First-principles data

Crystal & Space group & Functional & Result \\
\hline
Ba$_2$YFeO$_5$ & P2$_1$/c & r²SCAN+U & EFG tensor eigenvalue V$_{zz}$ for Y 8.85 ×10²¹ V/m²; EFG asymmetry parameter η at the Y site 0.34; EFG tensor eigenvalue V$_{zz}$ for Fe -3.61 ×10²¹ V/m²; EFG asymmetry parameter η at the Fe site 0.84 \\
LaRuGe$_2$ & Pnma & r²SCAN & EFG tensor eigenvalue V$_{zz}$ for La -4.14 ×10²¹ V/m²; EFG asymmetry parameter η at the La site 0.48; absolute value of the nuclear quadrupole coupling constant of lanthanum 20.6 MHz; highest nuclear quadrupole resonance frequency of lanthanum 4.31 MHz; EFG tensor eigenvalue V$_{zz}$ for Ru -4.37 ×10²¹ V/m²; EFG asymmetry parameter η at the Ru site 0.19 \\
FeRh$_4$CuAl$_2$ & P4/mmm & r²SCAN & μ_0M_s 0.54 T; spin polarization ratio at the Fermi level -15 % \\
Y$_2$Rh$_6$P & Fm$\bar{3}$m & r²SCAN & N(E$_F$) 0.87 per eV per atom \\